First-principles data

Ba2AgSn2 (space group C2/m)
functional: r²SCAN
volume: 35.2 Å³ per atom